Calculated properties

An O atom (bonded to 2 In and 2 Zn; 3.98 Å from the defect) at interstitial H (charge +1; as a hydroxyl; nearest metals Zn at 2.4 Å, Zn at 2.5 Å, Zn at 2.5 Å, In at 2.8 Å and Zn at 2.9 Å) in a-InZnO (In:Zn = 2:1) was studied in r2SCAN (remark: not checked against measurements; a learned potential made the glass; without the cell's charged background, about 0.2 eV higher per unit of positive charge; with the core hole its sign may differ), where its initial-state O 1s binding-energy shift (relative to its element's mean in the defect-free film) equals 0.42 eV and its initial-state O 1s binding-energy shift (relative to the same atom without the defect) equals 0.17 eV.
An O atom (bonded to 2 In and 1 Ga; 2.24 Å from the defect) at an O vacancy (charge +2; the missing O was bonded to 1 In and 2 Ga; nearest metals In at 2.2 Å, Ga at 2.4 Å, Ga at 2.8 Å, In at 2.9 Å and In at 3.4 Å) in a-InGaO (In:Ga = 1:1) was studied in r2SCAN (remark: not checked against measurements; a learned potential made the glass; includes a lasting rearrangement of the glass; without the cell's charged background, about 0.2 eV higher per unit of positive charge; with the core hole its sign may differ), where its initial-state O 1s binding-energy shift (relative to its element's mean in the defect-free film) equals -0.28 eV and its initial-state O 1s binding-energy shift (relative to the same atom without the defect) equals 0.24 eV.
Within r2SCAN, an O atom (bonded to 3 Ga; 2.66 Å from the defect) at an O vacancy (charge +2; the missing O was bonded to 1 In, 1 Ga and 1 Zn; nearest metals Ga at 1.9 Å, Zn at 2.1 Å, In at 3.0 Å, In at 3.1 Å and In at 3.4 Å) in amorphous indium gallium zinc oxide with an atomic ratio of In:Ga:Zn = 1:2:1 (remark: not checked against measurements; a learned potential made the glass; the structure isn't a minimum in HSE06; includes a lasting rearrangement of the glass; without the cell's charged background, about 0.2 eV higher per unit of positive charge; with the core hole its sign may differ) is found to have an initial-state O 1s binding-energy shift (relative to its element's mean in the defect-free film) of 1.23 eV and an initial-state O 1s binding-energy shift (relative to the same atom without the defect) of 0.15 eV.
Within r2SCAN, an O atom (bonded to 3 In and 1 Ga; 3.90 Å from the defect) at an O vacancy (charge +2; the missing O was bonded to 2 In and 1 Ga; nearest metals Ga at 2.0 Å, In at 2.2 Å, In at 2.6 Å, In at 3.0 Å and Ga at 3.4 Å) in a-InGaO (In:Ga = 2:1) (remark: not checked against measurements; a learned potential made the glass; without the cell's charged background, about 0.2 eV higher per unit of positive charge; with the core hole its sign may differ) is found to have an initial-state O 1s binding-energy shift (relative to its element's mean in the defect-free film) of -0.03 eV and an initial-state O 1s binding-energy shift (relative to the same atom without the defect) of -0.07 eV.
An O atom (bonded to 1 Ga and 2 Zn; 3.24 Å from the defect) at interstitial H (charge +1; as a hydroxyl; nearest metals Ga at 2.4 Å, Zn at 2.4 Å, Ga at 3.0 Å, Zn at 3.1 Å and Zn at 3.5 Å) in amorphous Ga-Zn oxide (Ga:Zn = 1:1) was studied in r2SCAN (remark: not checked against measurements; a learned potential made the glass; without the cell's charged background, about 0.2 eV higher per unit of positive charge; with the core hole its sign may differ), where its initial-state O 1s binding-energy shift (relative to its element's mean in the defect-free film) equals -0.31 eV and its initial-state O 1s binding-energy shift (relative to the same atom without the defect) equals 0.09 eV.
An O vacancy holding two H (charge 0) in a-GaZnO (Ga:Zn = 2:1) was studied in r2SCAN (remark: not checked against measurements; a learned potential made the glass; with the core hole its sign may differ), where its initial-state O 1s binding-energy shift (averaged over the O within 4 Å of the defect, relative to the same atoms without it, mean over 8 sites) equals 0.03 eV, its initial-state O 1s binding-energy shift (averaged over the O within 4 Å of the defect, relative to the same atoms without it, lowest of 8 sites) equals -0.10 eV, its initial-state O 1s binding-energy shift (averaged over the O within 4 Å of the defect, relative to the same atoms without it, highest of 8 sites) equals 0.28 eV and its scatter (1σ) of the initial-state O 1s binding-energy shift (among 8 sites, each averaged over the O within 4 Å of the defect, relative to the same atoms without it) equals 0.12 eV.
Within r2SCAN, an O atom (bonded to 3 In; 3.09 Å from the defect) at an O vacancy (charge +2; the missing O was bonded to 3 In; nearest metals In at 2.3 Å, In at 2.4 Å, In at 2.4 Å, In at 3.2 Å and In at 3.5 Å) in a-InZnO (In:Zn = 5:1) (remark: not checked against measurements; a learned potential made the glass; without the cell's charged background, about 0.2 eV higher per unit of positive charge; with the core hole its sign may differ) is found to have an initial-state O 1s binding-energy shift (relative to its element's mean in the defect-free film) of -0.07 eV and an initial-state O 1s binding-energy shift (relative to the same atom without the defect) of 0.17 eV.